According to transition-state theory on HSE06-D3(BJ)//r2SCAN+rVV10, the reaction Hf(MeCp)2Me(OMe) → Hf(MeCp)2(OMe)* + Me* (Hf(MeCp)2Me(OMe) = methoxo(methyl)bis(methylcyclopentadienyl)hafnium) on bare amorphous HfO2 (1.19 nm² cell, gas at 10 Pa) (remark: r2SCAN+rVV10 missed its lab check on sticking probabilities; crowded by its periodic images; no saddle was found; one patch of a glass that a learned potential made; the adsorbed molecule has a nearly broken bond) has a log10 of the forward turnover frequency in s⁻¹ at 250 °C, neglecting the reverse reaction of 4.1.
At the rev-vdW-DF2//r2SCAN+rVV10 level, tricarbonyl(trimethylenemethane)ruthenium adsorbed on a full inhibitor layer of (tert-butyl)(dimethylamino)dimethylsilane (bound by SiMe2(tBu)(NMe2) → SiC8H20N* + ½ H2; 1.9 per nm²) on bare Ru(0001) (1.57 nm² cell) (remark: not checked against measurements; it binds more strongly between the inhibitors) shows an E_ads of the molecule (negative = bound) of -0.54 eV.
At the HSE06-D3(BJ)//r2SCAN+rVV10 level, tricarbonyl(trimethylenemethane)ruthenium adsorbed on a full inhibitor layer of (dimethylamino)trimethylsilane (bound by SiMe3(NMe2) + H* → SiC3H9* + C2H7N; 2.5 per nm²) on hydroxylated α-cristobalite SiO2(101) (4.9 single silanols/nm²) (1.63 nm² supercell) (remark: not checked against measurements) shows an E_ads of the molecule (negative = bound) of -0.51 eV.
At the rev-vdW-DF2//r2SCAN+rVV10 level, MoO2Cl2 adsorbed on a full inhibitor layer of iodoethane (bound by EtI → C2H5* + I*; 1.7 per nm²), less one molecule per cell, on clean TiN (100) facet (1.78 nm² supercell) (remark: not checked against measurements; its electronic state is in doubt; the inhibitors move aside, over an unknown barrier) shows an E_ads of the molecule (negative = bound) of -3.87 eV.
At the transition-state theory on r2SCAN+rVV10 level, the reaction [C4H9S]* + MoCl5 → Cl* + [C4H9S]MoCl4 at a full inhibitor layer of butanethiol (bound by BuSH → C4H9S* + ½ H2; 6.1 per nm²), less one molecule per cell, on clean (110) facet of W (at a gas pressure of 10 Pa, in a 1.48 nm² simulation cell) (remark: not checked against measurements; from a constrained structure, not a true saddle; the adsorbed precursor is ionized, so this holds only at about one per cell; the reference layer relaxed to a lower form; the top may be a constrained point on the way into the layer; with estimated vibrations) shows a log10 of the net turnover frequency in s⁻¹ at 250 °C, neglecting competing reactions of -2.5, a log10 of the net turnover frequency in s⁻¹ at 400 °C, neglecting competing reactions of 2.3 and a log10 of the net turnover frequency in s⁻¹ at 550 °C, neglecting competing reactions of 4.0.